r2SCAN + defect scattering theory predicts that Mo3Al in Pm-3n (remark: not checked against measurements) has a residual resistivity per at.% excess Mo in the dilute limit, with Mo_Al antisite defects of 40.9 micro-ohm cm and a residual resistivity per at.% excess Al in the dilute limit, with Al_Mo antisite defects of 33.4 micro-ohm cm.